Calculated properties

formula & space group & lab value & theory & remark & formation energy from the elements [eV/atom] \\
\hline
L12-ordered PtFe₃ & - & - & LAK & doubtful: it includes the strain energy of another functional's geometry & -0.2 \\
Ni₁₂Sn₃Sb & No. 25 & - & MACE-MPA-0 (machine-learned potential) & - & -0.2 \\
LiNbO3-type zinc metatitanate & - & ZnTiO3 (R-3): formation enthalpy = -309.1 kcal/mol, or -2.681 eV/atom (298 K) & MACE-MPA-0 (machine-learned potential) & - & -2.5 \\
Sn₂CGe & No. 156 & - & DFT-LDA & doubtful: it includes the strain energy of another functional's geometry & 0.7 \\
SnCd₃Se₃Te & No. 99 & - & rev-vdW-DF2 & - & -0.4 \\
HfSn2GeO8 & Cmm2 & - & r2SCAN meta-GGA & doubtful: it includes the strain energy of another functional's geometry & -2.3 \\
3C-SiC & F-43m & formation enthalpy = -65 kJ/mol, or -0.337 eV/atom (β, cubic, 298 K) & r2SCAN meta-GGA & - & -0.4 \\
Rb₂TaNbO₆ & No. 25 & - & SevenNet-l3i5 (machine-learned potential) & - & -2.5 \\
CuPt-ordered In₂AsSb & - & - & DFT (PBEsol) & doubtful: it includes the strain energy of another functional's geometry & -0.1 \\
Sr2HfTiO6 & I4/m & - & r2SCAN meta-GGA & - & -3.6 \\
Ta₂TiC₃ & No. 164 & - & DFT (PBE) & - & -0.8 \\
W₁₀RuNi₄ & No. 136 & - & DFT (PBE) & - & 0.1 \\